Computed values

Na4AgCl5 (space group R-3m), (11-20) surface, 4.0 Å film | PBEsol | mean distance to the nearest neighbour: 2.599 Å | distance between the film's outermost nuclei: 2.469 Å | shortest distance between two atoms: 2.516 Å
MoNi5 (100) surface (space group #65), 3.6 Å film | r²SCAN | mean distance to the nearest neighbour: 2.380 Å | distance between the film's outermost nuclei: 1.917 Å | shortest distance between two atoms: 2.352 Å
AuBaGa2Mg (010) surface (space group #44), 11.4 Å film | r²SCAN | mean distance to the nearest neighbour: 2.803 Å | distance between the film's outermost nuclei: 9.424 Å | shortest distance between two atoms: 2.560 Å
Co4Rh (10-11) surface (space group #166), 8.8 Å film | r²SCAN | mean distance to the nearest neighbour: 2.434 Å | distance between the film's outermost nuclei: 8.040 Å | shortest distance between two atoms: 2.380 Å
BrOPu (100) surface (space group #129), 4.0 Å film | PBEsol | mean distance to the nearest neighbour: 2.458 Å | distance between the film's outermost nuclei: 2.863 Å | shortest distance between two atoms: 2.194 Å
PdTi2Zn (100) surface (space group #139), 5.8 Å film | r²SCAN | mean distance to the nearest neighbour: 2.699 Å | distance between the film's outermost nuclei: 3.839 Å | shortest distance between two atoms: 2.668 Å
Ca3Sr4Zn2 (010) surface (space group #12), 4.2 Å film | r²SCAN | mean distance to the nearest neighbour: 3.093 Å | distance between the film's outermost nuclei: 4.403 Å | shortest distance between two atoms: 2.936 Å
Al2Ru (001) surface (space group #70), 6.6 Å film | r²SCAN | mean distance to the nearest neighbour: 2.569 Å | distance between the film's outermost nuclei: 4.507 Å | shortest distance between two atoms: 2.516 Å
BeSeTe2Zn2 (11-20) surface (space group #156), 10.2 Å film | HSE06 | mean distance to the nearest neighbour: 2.405 Å | distance between the film's outermost nuclei: 9.072 Å | shortest distance between two atoms: 2.130 Å
Cu2SiSeTe2 (space group Cmc21), (010) surface, 10.5 Å film | r²SCAN | mean distance to the nearest neighbour: 2.408 Å | distance between the film's outermost nuclei: 7.400 Å | shortest distance between two atoms: 2.220 Å
BBaF5 (100) surface (space group #31), 7.4 Å film | HSE06 | mean distance to the nearest neighbour: 1.721 Å | distance between the film's outermost nuclei: 7.554 Å | shortest distance between two atoms: 1.352 Å
Bi2SSc2Sr2 (100) surface (space group #139), 7.3 Å film | r²SCAN | mean distance to the nearest neighbour: 2.818 Å | distance between the film's outermost nuclei: 5.323 Å | shortest distance between two atoms: 2.441 Å